| crystal | case | theory | top filled electronic level, measured from the vacuum level on the side where the atom sits [eV] | lowest unoccupied level relative to vacuum on the atom side [eV] |
|---|---|---|---|---|
| single Al atom on S-deficient freestanding monolayer 1H-MoS2, two neighbouring S atoms removed from the top surface | adsorbed from above, 79-atom sheet supercell | r²SCAN+rVV10 | -5.33 | -4.86 |